Simulation summary

Crystal & Space group & System & Method & Remark & Result & measured \\
\hline
SnTeS$_{4}$ & Pmn2$_{1}$ & 2D slab, 4-layer & DFT-LDA & - & directionally averaged hole effective mass (harmonic mean) 0.568 mₑ & - \\
CdAt$_{2}$ & R$\bar{3}$m & - & r2SCAN+D3(BJ) & - & directionally averaged hole effective mass (harmonic mean) 0.680 mₑ & - \\
ordered In$_{1.5}$Ga$_{0.5}$S$_{3}$ & P1 & - & r²SCAN & doubtful & directionally averaged hole effective mass (harmonic mean) 0.886 mₑ & - \\
Li$_{2}$TeI$_{6}$ & R$\bar{3}$ & 2D slab, 2-layer & r2SCAN+D3(BJ) & - & directionally averaged hole effective mass (harmonic mean) 1.807 mₑ & - \\
Cd4ZnSTe2Se2 & C2 & - & GGA-PBEsol & - & directionally averaged hole effective mass (harmonic mean) 0.151 mₑ; mixing energy relative to Cd$_{4}$ZnSTe$_{4}$ and Cd$_{4}$ZnSSe$_{4}$ in the Imm2 structure 7.192 meV/atom & - \\
ordered Au$_{2}$MgSi$_{0.5}$Ge$_{0.5}$S$_{3}$Se & Cm & - & DFT-LDA & - & directionally averaged hole effective mass (harmonic mean) 0.448 mₑ & - \\
ordered W$_{0.4}$Mo$_{0.6}$Se$_{2}$ & Cm & - & rVV10 & - & directionally averaged hole effective mass (harmonic mean) 0.940 mₑ & - \\
Bi$_{2}$Te$_{3}$ & R3m & - & HLE17 & - & directionally averaged hole effective mass (harmonic mean) 0.270 mₑ & Bi2Te3 (R-3m): hole mass 0.21 m_e (300 K) \\
ordered PbSn$_{3}$Se$_{2.5}$S$_{1.5}$ & Cm & - & DFT-LDA & - & directionally averaged hole effective mass (harmonic mean) 0.190 mₑ & - \\
Na$_{2}$AgBi$_{3}$ZrS$_{8}$ & C2/m & - & HSE & - & directionally averaged hole effective mass (harmonic mean) 0.348 mₑ; mixing energy relative to Ag$_{3}$Bi$_{3}$ZrS$_{8}$ and Na$_{3}$Bi$_{3}$ZrS$_{8}$ in the R$\bar{3}$m structure 2.684 meV/atom & - \\
MgZn$_{2}$S$_{2}$Se & Imm2 & - & r2SCAN+D3(BJ)-ATM & - & directionally averaged hole effective mass (harmonic mean) 0.513 mₑ & - \\
CaCu$_{3}$SiGe$_{3}$O$_{12}$ & R$\bar{3}$ & - & DFT-LDA & doubtful & directionally averaged hole effective mass (harmonic mean) 4.867 mₑ & - \\
Ca$_{3}$Bi$_{3}$As$_{2}$PSeS$_{2}$ & P1 & - & GGA-PBEsol & - & directionally averaged hole effective mass (harmonic mean) 0.386 mₑ; shear modulus (VRH average) 34.68 GPa; polycrystalline Young's modulus (Hill) 86.46 GPa; highest Γ-point phonon frequency of the simulation cell 251.2 cm^-1; mixing energy relative to Ca$_{3}$Bi$_{3}$As$_{2}$PS$_{3}$ and Ca$_{3}$Bi$_{3}$As$_{2}$PSe$_{3}$ in the Cm structure 2.406 meV/atom; Poisson's ratio (Voigt–Reuss–Hill average) 0.247 & - \\
Ba3SrBi2S & Immm & - & SOGGA & doubtful & directionally averaged hole effective mass (harmonic mean) 0.419 mₑ & - \\
LuMoN$_{3}$ & R3c & - & r²SCAN & doubtful & directionally averaged hole effective mass (harmonic mean) 1.880 mₑ & - \\
ordered SnS$_{1.5}$Se$_{0.5}$ & Cm & - & rev-vdW-DF2 & doubtful & directionally averaged hole effective mass (harmonic mean) 0.879 mₑ & - \\